{"formula": "SrAg2CuF6", "sg": "P2_1/c", "xc": "r2SCAN+U", "average volume per atom [Å³/atom]": 15}
{"formula": "PdAg8", "sg": "I4/mmm", "xc": "r2SCAN meta-GGA", "average volume per atom [Å³/atom]": 17}